## Sc₆Zr₃SO₂ [C2/m, no. 12]
MACE-MPA-0 (machine-learned potential) results
transverse wave speed cT in a polycrystalline solid: 2.808 km/s
elastic Debye temperature θD: 352.8 K

## CoPt₅(101̄0) [P6̄2m, no. 189], 4.1 Å thick
HSE06 hybrid DFT results
mean density of states in a window of roughly ±0.2 eV centred on EF: 0.510 states/eV per atom
spin polarization around the Fermi energy: -22.68 %
highest spin moment of any atom: 2.594 Bohr magnetons

## InAlTe₂S [Cm, no. 8]
PBEsol+D3(BJ) results
volume per atom: 27.1 A^3/atom

## SrYCuSe₃ [Cmcm, no. 63], palladium replacing copper, 25% Pd doping
r2SCAN meta-GGA results
lattice constant a: 4.068 Å
b: 13.67 Å
length of lattice vector c: 10.60 Å
average distance from the dopant site to its 4 nearest neighbors: 2.583 Å
change in average atomic volume: 0.215 %